First-principles data

| compound | space group | method | ΔH$_f$ [eV atom⁻¹] |
|---|---|---|---|
| Rb$_2$Cu$_2$SSe | Amm2 | MACE-MPA-0+D3(BJ) (machine-learned potential) | -0.69 |